Within HSE06-D3(BJ)//r2SCAN+rVV10 with a ωB97M-V cluster correction, the etch step (*O)2SiF2 + HF(g) + NH3(g) → (*O)SiF3 + *OH + NH3(g) (HF breaking the Si-O back bond, with NH3 as the proton's relay; once the site has reacted with 1 HF) on (101) face of α-cristobalite SiO2 carrying 4.9 NH2 per nm² (1.63 nm² cell) (remark: not checked against measurements; the surface is metastable, as it has a lower form) is found to have a co-adsorption energy of the two reactant molecules (negative if bound) of -1.13 eV.
The etch step (*N)3Si(NH2) + HF(g) + NH3(g) → (*N)3SiF + NH3(g) + NH3(g) (HF replacing NH2, with NH3 as the proton's relay) on amorphous Si3N4 slab bearing 4.3 NH2 and 4.3 NH per square nanometer of surface (at the Si that starts bonded to N at 1.73, N at 1.73, N at 1.79 and N at 1.79 Å, whose 1.73 Å bond breaks, 1.16 nm² cell) was studied in r2SCAN+rVV10 (remark: not checked against measurements; a proton is already shared or passed in the adsorbed state; one patch of a glass that a learned potential made; one site of one small amorphous model; the surface is metastable, as it has a lower form), where its co-adsorption energy of the two reactant molecules (negative if bound) equals -1.52 eV.
Within RPBE//r2SCAN+rVV10, the etch step *ZnF + *O + HF(g) + HF(g) → *ZnF-F + *O-H + HF(g), where F is shared with Zn and Zn (HF splitting its H-F bond over ZnF and O, with a second HF as the proton's relay) on wurtzite ZnO(10-10) fluorinated to 11.9 F nm⁻² (at a site with one Zn that starts bonded to O at 1.88, O at 1.93, O at 1.99 and F at 2.05 Å, 1.34 nm² cell) (remark: not checked against measurements; the surface is metastable, as it has a lower form) is found to have a co-adsorption energy of the two reactant molecules (negative if bound) of -0.26 eV, an E(separated products) − E(separated reactants) of -0.19 eV, a ΔE (separated reactants → adsorbed products) of -0.45 eV and an energy required to desorb the volatile reaction product of 0.26 eV.
The etch step (*Ge)SiH2Cl + HF(g) + H2O(g) → *GeH + H2O(g) + SiH2ClF(g) (HF breaking the last Si-Ge back bond, with H2O as the proton's relay) on hydrogen-terminated germanium (111) with one Ge-H bond per top-layer atom (1.25 nm² cell) was studied in r2SCAN+rVV10 (remark: not checked against measurements), where its co-adsorption energy of the two reactant molecules (negative if bound) equals -0.82 eV, its E(separated products) − E(separated reactants) equals -0.96 eV, its ΔE (separated reactants → adsorbed products) equals -1.40 eV and its product desorption energy (total for both gas molecules) equals 0.44 eV.
The etch step (*GeH)(*Si)2Si(OH) + HF(g) + H2O(g) → (*Si)2SiF(OH) + *GeH2 + H2O(g) (HF breaking the Si-Ge dimer bond, with H2O as the proton's relay) on OH/H-terminated Si0.5Ge0.5(100) (OH on Si and H on Ge in each dimer, alternating sides of the row) (at the Si that starts bonded to O at 1.66, Si at 2.35, Si at 2.36 and Ge at 2.47 Å, whose 2.47 Å bond breaks, 1.22 nm² cell) was studied in HSE06-D3(BJ)//r2SCAN+rVV10 (remark: not checked against measurements; one random arrangement of the alloy), where its co-adsorption energy of the two reactant molecules (negative if bound) equals -1.18 eV, its E(separated products) − E(separated reactants) equals -1.37 eV, its ΔE (separated reactants → adsorbed products) equals -1.67 eV and its energy required to desorb the volatile reaction product equals 0.30 eV.
Within rev-vdW-DF2//r2SCAN+rVV10, the etch step (*Si)(*SiH)Si(OH)2 + H2O(g) + NH3(g) → (*SiH)Si(OH)3 + *SiH + NH3(g) (H2O breaking the Si-Si back bond, with NH3 as the proton's relay; once the site has reacted with 1 H2O) on hydrogen-terminated silicon (110) with one Si-H bond per top-layer atom (1.25 nm² cell) (remark: not checked against measurements) is found to have a co-adsorption energy of the two reactant molecules (negative if bound) of -1.00 eV, an E(separated products) − E(separated reactants) of -1.44 eV, a net energy change from separated reactants to separated products at the best site located of -1.50 eV, a ΔE (separated reactants → adsorbed products) of -1.56 eV and an energy required to desorb the volatile reaction product of 0.12 eV.
The etch step *Mg + *OH + HF(g) + NH3(g) → *Mg-F + H2O(g) + NH3(g) (HF turning OH into H2O, with NH3 as the proton's relay) on hydroxylated MgO(111) (13.1 bridging OH nm⁻²) (0.91 nm² cell) was studied in RPBE//r2SCAN+rVV10 (remark: not checked against measurements), where its co-adsorption energy of the two reactant molecules (negative if bound) equals -0.55 eV and its net energy change from separated reactants to separated products at the best site located equals -1.05 eV.
Within HSE06-D3(BJ)//r2SCAN+rVV10, the etch step (*NH)(*O)Si(OH)2 + H2O(g) + H2O(g) → (*NH)Si(OH)3 + *OH + H2O(g) (H2O breaking the Si-O back bond, with a second H2O as the proton's relay; once the site has reacted with 1 H2O) on amorphous Si2N2O with 1.7 × 10¹⁴ NH2/cm², 3.4 × 10¹⁴ OH/cm² and 3.4 × 10¹⁴ NH/cm² (at the Si that starts bonded to O at 1.62, O at 1.63, O at 1.66 and N at 1.71 Å, whose 1.66 Å bond breaks, 1.18 nm² cell) (remark: not checked against measurements; one patch of a glass that a learned potential made; one site of one small amorphous model; the surface is metastable, as it has a lower form) is found to have a co-adsorption energy of the two reactant molecules (negative if bound) of -1.52 eV and a net energy change from separated reactants to separated products at the best site located of -0.17 eV.